Computed values

PBE gives the (001) Pd2Ni3 surface [C2/m, monoclinic] (5.5 Å film) a work function of 4.74 eV.
r²SCAN+D3(BJ) predicts that a 2D form of SnSTe [P3m1, trigonal] (1 layer) (remark: doubtful) has a work function of 4.84 eV.
PBEsol predicts that the (10-10) surface of MnPdTe2 [P-3m1] (10.7 Å film) has a work function of 4.82 eV.
PBE predicts that the (010) surface of PtNiGe2 [Pmc21] (12.1 Å film) has a work function of 4.68 eV.
PBE predicts that the (100) WCrSi4 surface [Cmmm, orthorhombic] (6.6 Å film) (remark: doubtful) has a work function of 4.43 eV.
PBE predicts that a 2D form of SnNbVS6 [Cm, monoclinic] (1 layer) has a work function of 5.94 eV.
r²SCAN gives a 2D form of 1T-TiSe2 [P-3m1, trigonal] (4 layers) a work function of 5.50 eV.
r²SCAN gives the (001) Hf2TiC3 surface [Immm, orthorhombic] (19.1 Å film) a work function of 3.33 eV.
PBEsol predicts that the (001) surface of C49 HfSi2 [Cmcm] (9.1 Å film) has a work function of 4.41 eV. In experiments on HfSi2 (Cmcm), the work function is 4.51 eV (298 K).
r²SCAN predicts that the (110) surface of SrCu2Sb2 [P4/nmm] (4.5 Å film) has a work function of 3.93 eV.
r²SCAN predicts that the (001) C49-TiSi2 surface (7.1 Å film) has a work function of 4.50 eV. In the lab, TiSi2 (Fddd) shows a work function of 4.1 eV.
LDA predicts that a (11-20) slab of ordered Cd0.5Zn0.5 (about 9 Å thick) has a work function of 4.30 eV.
PBEsol gives the (11-20) surface of AuAlSn2 [P-3m1] (4.5 Å film) a work function of 4.39 eV.
PBE gives the (11-20) Au2AgPd surface [P-6m2, hexagonal] (4.3 Å film) a work function of 4.96 eV.
PBE predicts that the (100) Ag2In5 surface [C2/m, monoclinic] (5.0 Å film) has a work function of 3.95 eV.
PBE predicts that the (010) PdNiSi2 surface [P2_1/m, monoclinic] (10.2 Å film) has a work function of 4.65 eV.